DFT results

SrPt12B6 (R-3m) | DFT-r2SCAN | intraband plasma frequency: 3.08 eV | rms band velocity at the Fermi level: 4.23 ×10⁵ m/s | ρλ: 24.2 ×10⁻¹⁶ Ω m² | ħω_p,min: 2.89 eV | maximum plasma frequency: 3.16 eV | ρλ product along the best axis: 23.0 ×10⁻¹⁶ Ω m²
Os3AlSi2 (P4/mmm, tetragonal) | DFT-r2SCAN | intraband plasma frequency: 6.45 eV | rms band velocity at the Fermi level: 7.55 ×10⁵ m/s | ρλ: 10.3 ×10⁻¹⁶ Ω m² | ħω_p,min: 6.11 eV | maximum plasma frequency: 6.61 eV | ρλ product along the best axis: 9.84 ×10⁻¹⁶ Ω m²
ZrCuZn (P6_3/mmc, hexagonal) | DFT-r2SCAN | intraband plasma frequency: 4.80 eV | rms band velocity at the Fermi level: 5.06 ×10⁵ m/s | ρλ: 11.3 ×10⁻¹⁶ Ω m² | ħω_p,min: 3.09 eV | maximum plasma frequency: 7.08 eV | ρλ product along the best axis: 5.47 ×10⁻¹⁶ Ω m²
ZnIn5 (P-6m2, hexagonal) | DFT-r2SCAN | intraband plasma frequency: 8.96 eV | rms band velocity at the Fermi level: 13.3 ×10⁵ m/s | ρλ: 8.53 ×10⁻¹⁶ Ω m² | ħω_p,min: 8.49 eV | maximum plasma frequency: 9.19 eV | ρλ product along the best axis: 8.21 ×10⁻¹⁶ Ω m²